At the DFT (PBEsol) level, Au substituting for Cu in L11 NiCu (space group R-3m) (25% Au) (remark: doubtful) shows a spin polarisation near the Fermi level of -26.19 % and a net spin moment of the cell of 1.065 μB.
According to r2SCAN meta-GGA, NiGaS2Br2 (space group Pmm2, orthorhombic) has a spin polarisation near the Fermi level of 68.95 %.
According to DFT (PBEsol), a film, in (001) orientation, of elemental iron (about 8 Å thick, with nickel in place of the outermost iron) (remark: doubtful) has a spin polarisation near the Fermi level of -28.92 %.
At the DFT-LDA level, a (11-20)-oriented manganese bismuthide surface (space group P63/mmc, hexagonal) (4.1 Å thick film) shows a spin polarisation near the Fermi level of -26.56 % and a largest spin moment on one atom of 3.092 μB.
According to DFT (PBEsol), FeCoP (space group Pnma) has a spin polarisation near the Fermi level of -46.98 % and a largest spin moment on one atom of 1.672 μB.
According to DFT (PBEsol), Ni substituting for Co in Heusler TiCo2Sn (space group Fm-3m) (12.5% Ni) (remark: doubtful: the average over energy may be far from the value at the Fermi level itself, and can even change the other way) has a spin polarisation near the Fermi level of -4.70 %.
At the DFT (PBEsol) level, a (001)-oriented Ni2Cu3 surface (space group Immm, orthorhombic) (19.0 Å thick film) (remark: doubtful) shows a spin polarisation near the Fermi level of -51.02 %.
At the DFT (PBE) level, a (010)-oriented CoPd2Ni3 surface (space group Amm2, orthorhombic) (3.7 Å thick film) shows a spin polarisation near the Fermi level of -73.61 % and a largest spin moment on one atom of 2.055 μB.
According to PBE+rVV10L, PdNi3 (space group P4/mmm, tetragonal) (remark: doubtful: the average over energy may be far from the value at the Fermi level itself, and can even change the other way) has a spin polarisation near the Fermi level of -64.19 %.
According to r2SCAN meta-GGA, Co substituting for Os in ZrOs (space group Pm-3m) (12.5% Co) has a spin polarisation near the Fermi level of 39.07 %, a net spin moment of the cell of 1.249 μB and a largest spin moment on one atom of 1.593 μB.
At the DFT (PBE) level, the (010) surface of CoFe (space group Cmmm) (4.0 Å film) shows a spin polarisation near the Fermi level of -64.97 % and a largest spin moment on one atom of 2.909 μB.
At the DFT (PBE) level, Fe5Ni (space group Cmmm, orthorhombic) shows a spin polarisation near the Fermi level of -42.67 % and a largest spin moment on one atom of 2.707 μB.
According to DFT (PBE), a (111)-oriented surface of awaruite (Ni3Fe) (8.2 Å thick film) (remark: doubtful) has a spin polarisation near the Fermi level of -64.97 %.
According to DFT (PBE), a neutral Cl monovacancy (site 2 of 4) in Rb4FeSbCl12 (space group P4/mmm, tetragonal) (supercell of 36 atoms) (remark: doubtful) has a spin polarisation near the Fermi level of 28.47 %.
At the WC level, O-site N (4-fold site) in CsGaRe2O6 (space group P4/mmm, tetragonal) (16.7% N-doped) (remark: doubtful) shows a spin polarisation near the Fermi level of -14.98 % and a net spin moment of the cell of 0.539 μB.
According to DFT (PBE), the (110) surface of L10 NiFe (space group P4/mmm) (7.1 Å film) (remark: doubtful) has a spin polarisation near the Fermi level of -66.81 %.